First-principles data

CuAuO2 (C2/m) / r2SCAN meta-GGA / mean atoms-in-molecules (AIM) charge on Cu 1.30 e / mean atoms-in-molecules (AIM) charge on Au 0.58 e / mean atoms-in-molecules (AIM) charge on O -0.94 e
Cs2KSb (P63/mmc, No. 194) / r2SCAN+rVV10 / mean atoms-in-molecules (AIM) charge on Cs 0.63 e / mean atoms-in-molecules (AIM) charge on K 0.71 e / mean atoms-in-molecules (AIM) charge on Sb -1.96 e
Na2In2S3 (C2/m) / r2SCAN meta-GGA / mean atoms-in-molecules (AIM) charge on Na 0.88 e / mean atoms-in-molecules (AIM) charge on In 0.90 e / mean atoms-in-molecules (AIM) charge on S -1.18 e
ZrTa2Ga (Cmcm, No. 63) / r2SCAN meta-GGA / mean atoms-in-molecules (AIM) charge on Zr 1.31 e / mean atoms-in-molecules (AIM) charge on Ta 0.08 e / mean atoms-in-molecules (AIM) charge on Ga -1.48 e
Zn3Al12Ge (P4/mmm, No. 123) / r2SCAN meta-GGA / mean atoms-in-molecules (AIM) charge on Zn -0.61 e / mean atoms-in-molecules (AIM) charge on Al 0.26 e / mean atoms-in-molecules (AIM) charge on Ge -1.32 e
ZrPd8Ga2 (C2/m, No. 12) / r2SCAN meta-GGA / mean atoms-in-molecules (AIM) charge on Zr 1.82 e / mean atoms-in-molecules (AIM) charge on Pd -0.39 e / mean atoms-in-molecules (AIM) charge on Ga 0.66 e
NiCoFeO4 (Imma, No. 74) / r2SCAN+U / mean atoms-in-molecules (AIM) charge on Ni 1.34 e / mean atoms-in-molecules (AIM) charge on Co 1.54 e / mean atoms-in-molecules (AIM) charge on Fe 1.80 e / mean atoms-in-molecules (AIM) charge on O -1.17 e
Ti2Ni9Sb (P4/mmm) / r2SCAN meta-GGA / mean atoms-in-molecules (AIM) charge on Ti 1.46 e / mean atoms-in-molecules (AIM) charge on Ni -0.36 e / mean atoms-in-molecules (AIM) charge on Sb 0.28 e
Ag3TiF8 (C222, No. 21) / r2SCAN meta-GGA / mean atoms-in-molecules (AIM) charge on Ag 0.99 e / mean atoms-in-molecules (AIM) charge on Ti 2.53 e / mean atoms-in-molecules (AIM) charge on F -0.69 e
CaHf(SO4)3 (R3c, No. 161) / r2SCAN meta-GGA / mean atoms-in-molecules (AIM) charge on Ca 1.71 e / mean atoms-in-molecules (AIM) charge on Hf 2.86 e / mean atoms-in-molecules (AIM) charge on S 4.15 e / mean atoms-in-molecules (AIM) charge on O -1.42 e
Sc2Zn16Ga (R3m, No. 160) / r2SCAN meta-GGA / mean atoms-in-molecules (AIM) charge on Sc 1.52 e / mean atoms-in-molecules (AIM) charge on Zn -0.17 e / mean atoms-in-molecules (AIM) charge on Ga -0.31 e
Ca11Au4In9 (Cmmm, No. 65) / r2SCAN meta-GGA / mean atoms-in-molecules (AIM) charge on Ca 1.33 e / mean atoms-in-molecules (AIM) charge on Au -1.42 e / mean atoms-in-molecules (AIM) charge on In -1.00 e
Rb3TlU2Te6 (C2/m, No. 12) / r2SCAN+rVV10 / mean atoms-in-molecules (AIM) charge on Rb 0.78 e / mean atoms-in-molecules (AIM) charge on Tl 0.43 e / mean atoms-in-molecules (AIM) charge on U 1.79 e / mean atoms-in-molecules (AIM) charge on Te -1.06 e
Tb2Pd2In (P4/mbm, No. 127) / r2SCAN meta-GGA / mean atoms-in-molecules (AIM) charge on Tb 1.55 e / mean atoms-in-molecules (AIM) charge on Pd -1.30 e / mean atoms-in-molecules (AIM) charge on In -0.49 e
Ba3Pd2Sn4 (C2/m, No. 12) / r2SCAN meta-GGA / mean atoms-in-molecules (AIM) charge on Ba 1.30 e / mean atoms-in-molecules (AIM) charge on Pd -0.93 e / mean atoms-in-molecules (AIM) charge on Sn -0.51 e
CaRhPd2In4 (R-3m, No. 166) / r2SCAN meta-GGA / mean atoms-in-molecules (AIM) charge on Ca 1.40 e / mean atoms-in-molecules (AIM) charge on Rh -0.72 e / mean atoms-in-molecules (AIM) charge on Pd -0.76 e / mean atoms-in-molecules (AIM) charge on In 0.21 e